Simulation summary

formula & symmetry & system & method & minimum optical phonon frequency ω$_{min}$ at the Γ point (imaginary modes negative) [1/cm] \\
\hline
Mo2SeTe3 & P3m1 & -1% uniaxial strain along [11-20] & PET-MAD-S 1.6+D3(BJ) (machine-learned potential) & 25.65 \\